Computed values

## aqueous species VCl5(H2O)⁻, octahedral, spin multiplicity 2
B3LYP-D4/C-PCM with 12 explicit outer waters results
d_avg(V–Cl): 2.317 Å
average V–OH₂ bond length: 2.065 Å
number of H-bonds donated by the solute to the outer waters: 2
n_HB accepted from outer-shell waters: 4